| formula | symmetry | case | method | remark | result |
|---|---|---|---|---|---|
| Ca5Ag | P4/mmm | (110) surface, 10.7 Å film | r2SCAN | - | surface energy 0.54 J m-2 |
| Cs4KH5 | R-3m | (11-20) surface, 8.6 Å film | GAM | doubtful: it includes the strain energy of another functional's geometry | surface energy 0.20 J m-2 |
| orthorhombic Al₅P₂AsSb₂ | Imm2 | (100) surface plane, 8.2 Å film | HISS+SOC | - | computed minimum direct band gap 1.972 eV |
| hexagonal Y₃RhIn₂Al₃ | P6̄2m | (101̄0) surface plane, 12.3 Å film | PBEsol | - | surface energy 1.29 J m-2 |
| orthorhombic TaCr₅ | Cmmm | - | PBEsol | - | mean density of states in a window of roughly ±0.4 eV centred on EF 0.672 states/eV per atom |
| ZrTa2WC4 | C2/m | - | r2SCAN | - | average bond length from Ta to its 6 closest atoms 2.228 angstrom |
| orthorhombic HfSn₃O₈ | Immm | neutral H in an interstitial position, 24-atom cell, from the pure elements | LDA | doubtful: it includes the strain energy of another functional's geometry | E_f 0.72 eV |
| monoclinic Mg₄Al₇Ge | C2 | close pair | HISS | doubtful: it includes the strain energy of another functional's geometry | defect–defect interaction energy (negative if attractive) 0.051 eV |
| trigonal Ti₃Pt₂NiSi₃ | P3m1 | - | r2SCAN | - | unit cell dimension a 4.078 angstrom; c lattice constant 9.997 angstrom; mass density 7.806 g/cc; mean NN distance 2.458 angstrom; shortest interatomic distance d_min 2.379 angstrom |
| Sc2TiO5 | Cmcm | - | SCAN | doubtful: it includes the strain energy of another functional's geometry | formation energy per atom -3.73 eV/atom |
| cubic ScAuZnAl | F4̄3m | - | HSE06 | - | mean density of states in a window of roughly ±0.2 eV centred on EF 0.237 states/eV per atom; average vF 10.13 10⁵ m/s |
| orthorhombic Mg₂Y₂Cu | Ibam | - | PBEsol | - | elastic-constant Debye temperature TD 265.4 K |